{"formula": "orthorhombic Pt4 Sc1 Sr2 Y1 Zn2", "sg": "C222, No. 21", "xc": "AM05", "density of states within about 0.2 eV of the Fermi level [states/eV per atom]": 0.478}
{"formula": "monoclinic Ag2 Al1 Se6 Sr2 Y1", "sg": "Cm, No. 8", "xc": "HISS+SOC", "calculated band gap [eV]": 1.72}
{"formula": "Mo2SnPbO8", "sg": "P21", "xc": "HSE", "highest zone-centre vibration of the computed cell [cm⁻¹]": 972.1, "energy of mixing from MoSnO4 and MoPbO4 in the P213 structure [meV/atom]": -1.162}
{"formula": "tetragonal gallium orthovanadate", "sg": "I-4, No. 82", "xc": "r²SCAN", "shear modulus (Hill average) [GPa]": 9.09, "Young's modulus (Hill average) [GPa]": 20.58, "elastic constant C11 [GPa]": 31.84, "elastic constant C12 [GPa]": -15.81, "elastic constant C13 [GPa]": 6.29}
{"formula": "AuAg", "sg": "R-3m", "xc": "LDA", "density of states within about 0.2 eV of the Fermi level [states/eV per atom]": 0.269, "mean Fermi velocity [10⁵ m/s]": 13.50}
{"formula": "WNiP", "sg": "P-62m", "xc": "GGA-PBEsol", "resistivity from phonons at 300 K (in the basal plane) [μΩ cm]": 84.20, "resistivity from phonons at 300 K (along c) [μΩ cm]": 89.74, "electron-phonon coupling constant λ": 0.780, "electrons' mean free path at 300 K [nm]": 2.650}
{"formula": "tetragonal In1 Lu1 O8 V2", "sg": "I-4m2, No. 119", "xc": "B3LYP+SOC", "volume [Å³/atom]": 12.8}
{"formula": "tetragonal Bi2 Co2 Ti1 V1", "sg": "P-4m2, No. 115", "xc": "GGA-PBEsol", "remark": "without LO-TO splitting", "top optical phonon [cm-1]": 252}